Simulation summary

crystal	space group	system	functional	remark	result
CaLa$_3$Te$_4$	Cmmm	-	HSE06	-	electronic DOS in a window of about ±0.4 eV centered on the Fermi energy 0.469 states/eV per atom
MgGa$_2$Se$_3$Te	C2	-	SCAN	-	CBM effective mass 0.22 mₑ
Y$_6$Au$_4$AlGa	I4/mmm	-	vdW-DF	-	electronic DOS in a window of about ±0.4 eV centered on the Fermi energy 0.662 states/eV per atom
TiMnAl2	P4/mmm	neutral C interstitial, 32-atom cell, from the pure elements	HSE06	doubtful: it includes the strain energy of another functional's geometry	energy of formation -0.34 eV